The reaction O-AlEt2* + O3 → O-AlEt(OOOEt)* (oxidant's insertion; following O-H* + AlEt3 → O-AlEt2* + C2H6; the grafted Al is bonded to one O and one OH of the surface) on hydroxylated α-Al<sub>2</sub>O<sub>3</sub>(0001) with 15.3 bridging OH/nm² (1.37 nm² slab cell) was studied in r²SCAN+rVV10, where its d(Al-O) of the new bond, product equals 1.81 angstrom and its d(C-O) of the new bond, product equals 1.44 angstrom.